WC predicts that dolomite-type MgCdC2O6 [R-3] (+1.8% shear strain between [1-100] and [0001]) (remark: doubtful) has a directionally averaged hole effective mass (harmonic mean) of 2.671 mₑ.
LDA (VWN) predicts that Sr2OI2 [Cmmm] (remark: doubtful) has a directionally averaged hole effective mass (harmonic mean) of 0.546 mₑ.
DFT (PBEsol) predicts that YLuSi2O7 [C2] has a directionally averaged hole effective mass (harmonic mean) of 2.529 mₑ, a Hill shear modulus of 63.55 GPa and an aggregate Young's modulus Y (VRH) of 167.2 GPa.
DFT (PBE) predicts that ZnAl6SnN8 [Pm] (uniaxial [010] strain of -3%) has a directionally averaged hole effective mass (harmonic mean) of 0.697 mₑ, an E_strained − E_unstrained of 9.293 meV atom⁻¹ and a uniaxial stress (tension positive) of -8.751 GPa.
DFT-LDA gives Ga2AlP2Sb [Imm2] a directionally averaged hole effective mass (harmonic mean) of 0.182 mₑ, a Hill shear modulus of 44.54 GPa and an aggregate Young's modulus Y (VRH) of 111.7 GPa.
DFT (PBEsol) gives a freestanding sheet of MoSSe (uniaxially strained in-plane by +1.5%, normal to a shortest lattice vector, remaining dimensions unchanged) (remark: doubtful) a directionally averaged hole effective mass (harmonic mean) of 5.410 mₑ.
PBE+D4 predicts that Cu2BiSbO4 [P21/m] (remark: doubtful) has a directionally averaged hole effective mass (harmonic mean) of 1.472 mₑ.
DFT (PBEsol) predicts that β-Li2TiO3 (+2% equibiaxial strain in (100)) has a directionally averaged hole effective mass (harmonic mean) of 1.248 mₑ.